Simulation summary

FrTlCl3 in Fm-3m, (110) surface, 7.8 Å film
functional: HSE06
electron affinity χ: 4.01 eV

CuNb2O6, (100) film, about 11 Å thick (on the ordered crystal's own axes)
functional: PBEsol
remark: not the ground state
electron affinity χ: 5.61 eV